PET-MAD-S 1.6 (machine-learned potential) run on HfTi3O8 (C2/m), +3% uniaxial strain along [010] finished: volume per atom = 11.0 Å³ per atom
SevenNet-l3i5 (machine-learned potential) run on LiSr2LaTi4O12 (I4/mmm) finished: volume per atom = 12.0 Å³ per atom